{"compound": "amorphous InGaZnO₄ generated with a cooling rate of 3 K/ps", "system": "O atom (bonded to 2 In and 2 Ga; 3.28 Å from the defect) at an O vacancy (charge 0; the missing O was bonded to 1 In, 1 Ga and 1 Zn; nearest metals Ga at 1.5 Å, Zn at 1.8 Å, In at 1.8 Å, In at 3.4 Å and Zn at 3.4 Å)", "method": "LAK on r2SCAN geometries", "remark": "such values missed their lab check; a learned potential made the glass; the sign means little, as η is near 1", "nuclear quadrupole coupling constant C_Q of ¹⁷O [MHz]": -3.69}